r2SCAN run on B20 OsSi, (100) surface finished: surface energy = 2.41 J/m²
r2SCAN run on HfTiTaC2N [P63mc], (20-21) surface finished: surface energy = 2.63 J/m²
r2SCAN run on Zr2Sn [P-62m], (11-20) surface finished: surface energy = 1.76 J/m²
r2SCAN run on Ca4SnSe4S [C2/m], (201) surface finished: surface energy = 0.43 J/m²
r2SCAN run on ScFeB2 [Pnma], (101) surface finished: surface energy = 2.26 J/m²
r2SCAN run on Ba3Ti3O6(BO3)2 [P-62m], (10-11) surface (remark: may be polar) finished: surface energy = 1.22 J/m²
r2SCAN run on CuV2O6 [P-1], (100) surface (remark: perhaps lowered by a distortion) finished: surface energy = 0.58 J/m²
r2SCAN run on CsCl-type YPd, (110) surface finished: surface energy = 1.10 J/m²
r2SCAN run on Ag5CuV2O8 [P1], (012) surface finished: surface energy = 0.46 J/m²
r2SCAN+U run on CuGa3O6 [Cm], (20-1) surface finished: surface energy = 0.98 J/m²
r2SCAN run on MgSnTaS6 [P312], (21-30) surface (remark: perhaps lowered by a distortion) finished: surface energy = 0.10 J/m²
r2SCAN run on Sc2CSe [P63/mmc], (10-11) surface finished: surface energy = 1.33 J/m²